DFT results

AlBP2 (Pmn21, #31), substitutional Ga impurity at the Al site (Ga_{Al}), site fraction 1/8; DFT (LDA) (remark: doubtful: it includes the strain energy of another functional's geometry); substitution energy: 0.33 eV
Hf2CoAl8 (Cmmm, #65), substitutional In impurity at the Al site (In_{Al}) (site 1 of 3), site fraction 1/24; DFT (r2SCAN); substitution energy: 0.72 eV
SnSi7C2Ge6 (Cm), P substituting for C (4-fold site), 1 in 6; DFT (r2SCAN); substitution energy: -0.99 eV
AgAlO2 (P63/mmc, #194), substitutional Fe impurity at the Al site (Fe_{Al}), site fraction 1/8; r2SCAN+rVV10; substitution energy: 4.57 eV
InGaAlAs3 (C2, #5), substitutional Bi impurity at the As site (Bi_{As}) (next to 1 Al, 1 Ga and 2 In), site fraction 1/18; optB88-vdW (remark: doubtful: it includes the strain energy of another functional's geometry); substitution energy: 1.17 eV
Mn2B (I4/mcm, #140), substitutional Fe impurity at the Mn site (Fe_{Mn}), site fraction 1/16; DFT (LDA) (remark: doubtful: it includes the strain energy of another functional's geometry); substitution energy: 0.22 eV
TlHCl2 (P21/m), In substituting for Tl, 1 in 8; DFT (LDA) (remark: doubtful: it includes the strain energy of another functional's geometry); substitution energy: 0.39 eV
Nb4InGaB2 (P-6m2, #187), substitutional Hg impurity at the Ga site (Hg_{Ga}), site fraction 1/4; OFR2 (remark: doubtful: it includes the strain energy of another functional's geometry); substitution energy: 1.06 eV
Ag2GeSSe2 (Cmc21, #36), substitutional Sb impurity at the Ge site (Sb_{Ge}), site fraction 1/6; optPBE-vdW (remark: doubtful: it includes the strain energy of another functional's geometry); substitution energy: 0.51 eV
ordered GaSe0.75S0.25 (Pmc21, #26), substitutional P impurity at the Se site (P_{Se}) (site 3 of 3), site fraction 1/12; r2SCAN+rVV10; substitution energy: 1.68 eV
LiRaAgAs2 (I-4m2, #119), substitutional S impurity at the As site (S_{As}), site fraction 1/10; r2SCAN+SOC (remark: doubtful: it includes the strain energy of another functional's geometry); substitution energy: -1.19 eV
CuAl3As2Se2 (P-4m2), Sb substituting for As, 1 in 8; MACE-MPA-0 (machine-learned potential); substitution energy: 0.95 eV
Mg2LaTaN4 (Pmn21, #31), substitutional P impurity at the N site (P_{N}) (site 1 of 3), site fraction 1/16; LAK (remark: doubtful: it includes the strain energy of another functional's geometry); substitution energy: 1.17 eV
Pt5In (P-62m, #189), substitutional Ag impurity at the Pt site (Ag_{Pt}) (next to 2 In and 10 Pt), site fraction 1/30; DFT-PBEsol; substitution energy: 0.20 eV
Sc10Sn3Sb3 (P31m, #157), substitutional In impurity at the Sb site (In_{Sb}), site fraction 1/9; hybrid DFT (HSE06); substitution energy: 1.18 eV
AgInSn (F-43m, #216), substitutional Ga impurity at the In site (Ga_{In}), site fraction 1/8; MS-PBEl; substitution energy: 0.18 eV
NiAs-type AlAs, substitutional Hg impurity at the Al site (Hg_{Al}), site fraction 1/18; MACE-MPA-0 (machine-learned potential); substitution energy: 1.61 eV
2H-ZnSe, substitutional Be impurity at the Zn site (Be_{Zn}), site fraction 1/24; DFT (r2SCAN); substitution energy: -0.03 eV
A15 Ti3Pt, substitutional Ga impurity at the Ti site (Ga_{Ti}), site fraction 1/24; MS1 (remark: doubtful: it includes the strain energy of another functional's geometry); substitution energy: -0.08 eV
Rb2TeO2F4 (I4/m, #87), substitutional Cs impurity at the Rb site (Cs_{Rb}), site fraction 1/8; DFT (r2SCAN); substitution energy: -0.02 eV
Ti2In5 (P4/mbm), Sn substituting for Ti, 1 in 8; DFT-PBEsol; substitution energy: 1.49 eV
Zr3S2Te4 (P3m1, #156), substitutional Bi impurity at the Zr site (Bi_{Zr}) (site 2 of 3), site fraction 1/12; SevenNet-l3i5 (machine-learned potential) (remark: doubtful: it includes the strain energy of another functional's geometry); substitution energy: 2.73 eV
Ta2Co (I4/mcm, #140), substitutional Sb impurity at the Ta site (Sb_{Ta}), site fraction 1/16; DFT-PBEsol; substitution energy: 0.54 eV
Mg2NiCu3 (R-3m, #166), substitutional Al impurity at the Mg site (Al_{Mg}), site fraction 1/8; BLYP (remark: doubtful: it includes the strain energy of another functional's geometry); substitution energy: 0.14 eV
LaMnSiN (P4/nmm, #129), substitutional vanadium impurity at the Mn site, site fraction 1/8; DFT-PBEsol; substitution energy: 0.23 eV
LiNbO2 (P63/mmc), Co substituting for Li, 1 in 8; DFT (r2SCAN); substitution energy: 4.19 eV
NbSn3S7Se (P3m1), Ga substituting for Sn (site 3 of 3), 1 in 9; r2SCAN+SOC (remark: doubtful: it includes the strain energy of another functional's geometry); substitution energy: 0.72 eV
SrHfO3 (Cmcm, #63), substitutional Mg impurity at the Sr site (Mg_{Sr}) (4-fold site), site fraction 1/8; hybrid DFT (HSE06); substitution energy: 2.05 eV
Pd4In3 (R-3, #148), substitutional Al impurity at the In site (Al_{In}), site fraction 1/12; DFT (r2SCAN); substitution energy: -0.60 eV
MgY2AlN (P4/mmm, #123), substitutional O impurity at the N site (O_{N}), site fraction 1/8; DFT-PBEsol; substitution energy: -2.51 eV
InGa5P3As3 (Pmm2, #25), substitutional Ge impurity at the As site (Ge_{As}) (site 1 of 2), site fraction 1/6; hybrid DFT (HSE06); substitution energy: 1.73 eV
ordered Cd0.75Hg0.25Te (I-42m, #121), substitutional Bi impurity at the Te site (Bi_{Te}), site fraction 1/16; optPBE-vdW (remark: doubtful: it includes the strain energy of another functional's geometry); substitution energy: 1.51 eV